Compound, Space group, Case, Method, Result
calcite-type scandium borate, R-3c, "ion: Cu, by: interstitial, directions: 1", "a search for hops corrected in HSE06 (with a learned potential, which alone relaxed some or all structures)", "migration barrier for interstitial Cu along the easiest path, by HSE06 0.47 eV"
Y2NaRbO4, P6_3/mmc, -, DFT (r2SCAN), theoretical least direct gap 4.76 eV
Sc3O4F, Cmc2_1, interstitial H (H_i), the study of a defect in HSE06 (with r2SCAN's lattice and size correction), "defect's donor level by HSE06, below the conduction-band bottom 2.17 eV; defect's acceptor level by HSE06, above the valence-band top 4.37 eV; defect's deepest level by HSE06, from the nearer band edge 2.17 eV; formation energy of interstitial H⁺ at the valence-band top, from H2 gas, by HSE06 -2.69 eV"
Ca5Sb3, P6_3/mcm, -, DFT (r2SCAN), density 3.79 g/cm³; energy above competing phases 12 meV/atom; cohesive energy 3.44 eV/atom; states at Fermi level 0.10 per eV per atom